Computed values

defect complex of W_In and H near the interface of amorphous HfO2 on amorphous In3GaZn2O8, in the amorphous In3GaZn2O8, 6.6 Å away from interface 1 / hybrid DFT (HSE06) (remark: one site in one model; not checked against measurements) / H binding energy relative to interstitial H 6.3 Å into a-In3GaZn2O8, positive if bound, E_F at the VBM of a-In3GaZn2O8: -0.21 eV / H binding energy relative to interstitial H 6.3 Å into a-In3GaZn2O8, positive if bound, E_F at midgap of a-In3GaZn2O8: -0.21 eV / E_b(H) referenced to H interstitial 6.3 Å inside a-In3GaZn2O8, bound > 0, E_F = E_C of a-In3GaZn2O8: -0.21 eV